formula	symmetry	theory	result
nevskite (BiSe)	-	r²SCAN+rVV10, with independent particles	film's extinction coefficient k at 193 nm 1.35; film's refractive index n at 193 nm 0.85
GaCdAgTe3	Cm	r²SCAN+rVV10	bulk modulus 46 GPa
Ta2BC	Cmcm	r2SCAN meta-GGA	density 14.11 g/cm³; energy above competing phases 46 meV/atom; cohesive energy 8.17 eV/atom; states at Fermi level 0.32 per eV per atom
Sc2GeTe	R-3m	HSE06 hybrid DFT	formation energy -1.16 eV/atom